Calculated properties

Task: estimate the r2SCAN with HSE06 band edges result for a molybdenum atom occupying a vanadium lattice site (Mo_{V}) in V₂CaO₆ in C2/m (in the growth that favours it most) (remark: further charges may be stable).
Answer: defect formation energy at mid-gap 0.00 eV

Q: What does r²SCAN give for Ba4Ag in Fdd2?
A: The DOS spin polarization at EF is 33 %.

Q: What does r2SCAN with HSE06 band edges give for an oxygen self-interstitial (Oᵢ) in Sn₃In₄O₁₂ in P1?
A: The (+2/+3) level relative to the valence band maximum is 0.66 eV.

Task: estimate the r2SCAN+rVV10 with HSE06 band edges result for an orthorhombic PbBr₂(001)/monoclinic As₂Te₃(001) heterostructure (remark: this method missed its lab check).
Answer: conduction band step from As₂Te₃ to PbBr₂ 0.75 eV

Q: What does r2SCAN with spin–orbit coupling give for Mn₂CoSe₄ in C2/m?
A: The magnetocrystalline anisotropy K is 0.085 MJ/m³, the E_MAE is 0.023 meV per magnetic atom, the magnetocrystalline anisotropy field μ₀H_A is 0.27 T, the hardness parameter κ is 0.41 and the theoretical (BH)_max is 112 kJ/m³.

Q: What does r2SCAN+U give for WMgEuSrO₆ in F-43m?
A: The Curie temperature is 3.5 K, the magnetic ordering temperature in the mean-field approximation is 4.3 K, the Weiss constant θ is 4.3 K, the magnon bandwidth W is 0.43 meV, the spin-wave stiffness is 1.7 meV Å² and the exchange stiffness constant is 0.04 pJ/m.

Task: estimate the HSE result for a platinum self-interstitial (Ptᵢ) in SnPt₂S₆ in C2/m (remark: further charges may be stable).
Answer: (+1/+2) level relative to the valence band maximum 1.13 eV and (+1/+2) level's depth below the conduction band minimum 0.79 eV

Task: estimate the r²SCAN result for IrAcF₇ in P2₁.
Answer: Vzz(Ir) -44.2 ×10²¹ V/m², (Vxx − Vyy)/Vzz at the Ir site 0.01, magnitude of CQ(Ir) 872 MHz and highest nuclear quadrupole resonance frequency of iridium 436 MHz

Q: What does r²SCAN give for the 197Au Mössbauer spectrum of Au₂PtMg₃Y₃ in P-62m?
A: The gold quadrupole splitting Δ is 1.13 mm/s, the Vzz(Au) is 10.7 ×10²¹ V/m² and the (Vxx − Vyy)/Vzz at the Au site is 0.00.

Task: estimate the r2SCAN with spin–orbit coupling result for Ga₂Ir₂CoCrTi₂ in P-4m2.
Answer: orbital moment μL of Cr for spins parallel to the c axis 0.045 μB, orbital moment μL of Co for spins parallel to the c axis 0.028 μB, orbital magnetic moment of titanium with spins along the a axis -0.014 μB, orbital magnetic moment of chromium with spins along the a axis 0.043 μB and orbital magnetic moment of cobalt with spins along the a axis 0.030 μB

Q: What does r2SCAN with spin–orbit coupling give for holes in Sn4GeTe4Se in R3m (remark: The undoped crystal's own electrons and holes change the coefficient by 10 μV/K or more up to 10¹⁸ per cm³ at 300 K, up to 10¹⁹ at 600 K and up to 10²⁰ at 900 K, and the second set's often at heavier doping and lower temperature too. Those values, of which some even have their sign reversed, hang on the gap, and on giving electrons and holes the same relaxation time. r2SCAN usually makes a gap too narrow. HSE06 gives these bands a gap of 0.17 eV)?
A: The (PF/τ)_max (300 K, abs(S) ≥ 100 μV/K) is 2.4 ×10¹⁰ W/(m K² s) and the (PF/τ)_max (600 K, abs(S) ≥ 100 μV/K) is 46 ×10¹⁰ W/(m K² s).

Task: estimate the r2SCAN+U result for PuCdMg₂O₆ in R3.
Answer: absolute value of the spin moment μS at the Pu site (SOC included) 0.00 μB and total spin magnetization with SOC 0.00 μB per formula unit